{"formula": "bare Mo(110) surface", "case": "band of the antisymmetric Mo-O stretch of O bonded to C and three Mo (one mode per cell) at the reacting site before the step OMe* → H2C=O* + H* (earlier: OMe is adsorbed alone), slab model with a cell area of 1.1 nm²", "xc": "PBEsol", "mean bond length ⟨r⟩ of the stretching bonds [Å]": 2.204}
{"formula": "amorphous In-Ga-Zn oxide (In:Ga:Zn = 5:1:3)", "case": "In atom (with a share of the trapped electrons; neighbours O at 2.15, 2.16, 2.35 and 2.35 Å; nearest metal Zn at 2.96 Å; 1.63 Å from the defect) at an O vacancy with one H 3.8 Å away (charge -1; as H on metal; the missing O was bonded to 1 Ga and 2 Zn; the metals nearest to the vacant site are In at 1.6 Å, In at 1.8 Å, Zn at 1.9 Å, Zn at 3.5 Å and In at 3.6 Å)", "xc": "LAK on r²SCAN geometries", "remark": "such values missed their lab check, which had only other elements; a learned potential made the glass; it may ionize in a larger cell; metals trap two of the electrons, and in HSE06 such forms are almost never as stable as charge +1", "¹¹⁵In C_Q [MHz]": 161, "asymmetry parameter of the nuclear quadrupole interaction": 0.40}
{"formula": "amorphous multicomponent oxide with In, Ga and Zn cations in a mole ratio of 2:3:1", "case": "O atom (of a hydroxyl; neighbours Zn at 1.94 Å (which has 5 O), In at 2.05 Å (6 O), In at 2.52 Å (6 O); H at 1.004 Å; 1.0 Å from the defect) at interstitial H (charge -1; as a hydroxyl; nearest metals Ga at 2.3 Å, Zn at 2.5 Å, In at 2.6 Å, Ga at 3.1 Å and In at 3.1 Å)", "xc": "LAK ΔSCF on r²SCAN geometries", "remark": "a learned potential made the glass; metals trap two of the electrons, and in HSE06 such forms are almost never as stable as charge +1; includes a lasting rearrangement of the glass; without the cell's charged background, about 0.2 eV higher per unit of positive charge", "O 1s XPS binding energy shift vs. the mean over O atoms in the defect-free film [eV]": 1.19}
{"formula": "RuO₄ on the (0001) surface of θ-TaN with a full NH layer in the positions of the next N", "case": "molecular adsorbate, areal density 1.12 nm⁻²", "xc": "r²SCAN+rVV10", "remark": "not checked against measurements; an idealized termination; a bond of the surface opens", "ΔE_ads (negative means binding) [eV]": -3.25}
{"formula": "ScBr₃ on Al/Sc-terminated Al₃Sc(111) with 10.3 preadsorbed H atoms/nm²", "case": "periodic surface cell of 1.16 square nanometres", "xc": "RPBE//rev-vdW-DF2", "remark": "the same calculation in rev-vdW-DF2 missed its lab check on clean surfaces", "binding energy to the surface (negative if bound) [eV]": -1.33, "E_ads − E_ads(clean surface), positive if weaker [eV]": 0.64}
{"formula": "a free-standing (0001) film of 10 cation layers cut from wurtzite (P63mc) ZnO", "case": "2×2 cell, with 2 × (OH⁻ added on the positive face and H⁺ added on the negative face) per 36 Å² cell", "xc": "r²SCAN+rVV10", "remark": "not checked against measurements", "CN_eff (cation layer 1 from the polarization's positive face)": 4.3, "CN_eff (cation layer 2 from the polarization's positive face)": 4.0, "CN_eff (cation layer 3 from the polarization's positive face)": 4.0, "CN_eff (cation layer 4 from the polarization's positive face)": 4.0, "CN_eff (cation layer 5 from the polarization's positive face)": 4.0, "CN_eff (cation layer 6 from the polarization's positive face)": 4.0}
{"formula": "pristine W(110)", "case": "ordered monolayer of the alcohol C10H5F17O (R-OH → RO* + ½ H2, R = 1H,1H,2H,2H-perfluorodecyl), 2.83 × 10¹⁴ molecules/cm², 1 per cell", "xc": "optB88-vdW on rev-vdW-DF2 geometries", "remark": "not checked against measurements; noisy by about 0.05 eV", "work function of the surface without the monolayer [eV]": 5.08}
{"formula": "zinc-blende InP", "sg": "F-43m", "case": "P on In's site next to Sn on In's site, in its lowest form at each charge", "xc": "HSE06", "remark": "the pair may not be bound; an unsure charge correction", "defect relaxation volume in charge state +3 at EF = E_VBM [Å³]": -8.7, "V_rel (q = +3, EF = CBM) [Å³]": 33.9}